Simulation summary

Formula; Symmetry; Theory; Interband ε2 (0.5 eV); Interband ε2 (0.75 eV); Interband ε2 (1 eV); Interband ε2 (1.25 eV); Interband ε2 (1.5 eV); Interband ε2 (2 eV)
tetragonal V2Ir9Cu; No. 123; r2SCAN meta-GGA; 124; 69; 61; 70; 63; 49